Simulation summary

Zr2BTe [P63/mmc] by DFT-PBE -> transport spin polarization (negative if minority spins dominate) 0.0 %
NbFeRh₂ [P4/mmm] by DFT-r2SCAN -> transport spin polarization (negative if minority spins dominate) 0.0 %, min. plasma freq. over all directions 2.36 eV, max. eigenvalue of the ω_p tensor 5.57 eV, ρ × λ 11.0 10⁻¹⁶ Ω m², ρλ figure of merit along the optimum axis 8.1 10⁻¹⁶ Ω m², highest ρλ among the transport axes 37.8 10⁻¹⁶ Ω m²